DFT results

[r2SCAN+rVV10] CsNaLa2Th5Sb8 [P-3m1]: mass per unit volume = 7.11 g/cm^3, signed distance to the hull of all other phases (positive above) = 23 meV atom⁻¹, E_coh = 4.89 eV/atom, total density of states (TDOS) at E_F = 0.40 per eV per atom